Computed values

Compound; Symmetry; Theory; Remark; Formation energy [eV/atom]
V2Mo2Si7Ge; Cm; AM05; doubtful: it includes the strain energy of another functional's geometry; -0.6
orthorhombic Ti3Ru3Ni2Al2; Amm2, #38; r²SCAN+rVV10; -; -0.7
chalcopyrite ZnGeSb2; I-42d; AM05; doubtful: it includes the strain energy of another functional's geometry; 0.0
tetragonal VFeGa; I4mm, #107; MACE-MPA-0 (machine-learned potential); -; -0.2
tetragonal Sc2BiO2; I4/mmm, #139; MACE-MPA-0 (machine-learned potential); -; -2.7
monoclinic Y4ScSiTe5; C2/m, #12; MACE-MPA-0 (machine-learned potential); -; -1.3
trigonal MgCdZnSe3; P3m1, #156; DFT (LDA); doubtful: it includes the strain energy of another functional's geometry; -0.8
cubic SrCaSn; F-43m, #216; WC; doubtful: it includes the strain energy of another functional's geometry; -0.6
monoclinic Hf2PtS2Te2Se2; Cm, #8; PET-OMat-S (machine-learned potential); doubtful: it includes the strain energy of another functional's geometry; -0.9
rhombohedral CaAg4ZnGa2; R-3m, #166; DFT (r2SCAN); doubtful: it includes the strain energy of another functional's geometry; -0.1
Y3NiIn3Sn2; P-62m; hybrid DFT (HSE06); doubtful: it includes the strain energy of another functional's geometry; -0.7
hexagonal Sc3Ru2NiSn3; P-62m, #189; hybrid DFT (HSE06); doubtful: it includes the strain energy of another functional's geometry; -0.7